[HSE06 on r2SCAN geometries] a-InGaZnO4 obtained at a quenching rate of 3 K ps⁻¹, Ga atom (bonded to 5 O; 3.93 Å from the defect) at an O vacancy holding two H (charge 0; as two H on metals; the missing O was bonded to 1 In, 1 Ga and 2 Zn; nearest metals Ga at 1.9 Å, Zn at 2.2 Å, In at 2.4 Å, Zn at 2.5 Å and Ga at 3.5 Å) (remark: such values missed their lab check; a learned potential made the glass): ⁷¹Ga C_Q = 16.8 MHz
[ωB97M-V//r2SCAN+rVV10] HfI4-adsorbed α-cristobalite SiO2 (101) surface, 4.9 single silanol groups/nm², molecular adsorbate, areal density 0.61 nm⁻² (remark: the same calculation in r2SCAN+rVV10 missed its lab check): adsorbate binding energy E_b (more negative = stronger binding) = -1.17 eV